## 4H-SiC [P63mc], Os on Si's site, 4H polytype, charge -1, spin 1/2, on the hexagonal site of Si, about Cs symmetry, nucleus: Os with 4 C at 2.00 to 2.06 Å, part of the defect and with the most spin
HSE06 hybrid DFT results
atomic spin population (Voronoi partitioning): 0.378 electrons
s-orbital spin population in the atom's PAW sphere: 0.020 electrons
p-projected spin magnetization within the atom's PAW sphere: 0.017 electrons
d-orbital spin population in the atom's PAW sphere: 0.267 electrons

## ferroelectric orthorhombic hafnium(IV) oxide, H-Ti pair (H_i–Ti_Hf), charge 0, spin 1/2, about C1 symmetry, nucleus: Ti with 7 O at 2.08 to 2.34 Å and 1 H at 2.30 Å, part of the defect and with the most spin
r2SCAN on HSE06 geometries results
remark: the electron may be partly the host's own
atomic spin population (Voronoi partitioning): 0.892 electrons

## HfZrO4 [Pc], Ta on Hf's site next to a vacancy of O, polar orthorhombic phase, Hf and Zr in alternate (001) planes, charge 0, spin 1/2, on the O site with 2 Hf and 2 Zr at a mean 2.19 Å, about C1 symmetry, nucleus: Zr with 6 O at 2.07 to 2.21 Å, 3.32 Å from the atom with the most spin
HSE06 hybrid DFT results
atomic spin population (Voronoi partitioning): 0.028 electrons
d-orbital spin population in the atom's PAW sphere: 0.015 electrons

## diamond cubic elemental silicon, Se-As pair (SeSi–AsSi), charge 0, spin 1/2, about C3v symmetry, nucleus: Se with 3 Si at 2.41 Å, part of the defect, 2.41 Å from the atom with the most spin
DD-PBE0 on HSE06 geometries results
remark: probably depends on the cell's size
atomic spin population (Voronoi partitioning): 0.026 electrons

## monoclinic zirconium(IV) oxide [P2_1/c, No. 14], Sr-Nb pair (SrZr–NbZr), charge 0, spin 1/2, about C1 symmetry, nucleus: Zr with 7 O at 2.04 to 2.32 Å, 3.91 Å from the atom with the most spin
HSE06 hybrid DFT results
remark: this charge is never the stable one
atomic spin population (Voronoi partitioning): 0.006 electrons
s-orbital spin population in the atom's PAW sphere: 0.001 electrons
p-projected spin magnetization within the atom's PAW sphere: 0.002 electrons
d-orbital spin population in the atom's PAW sphere: 0.002 electrons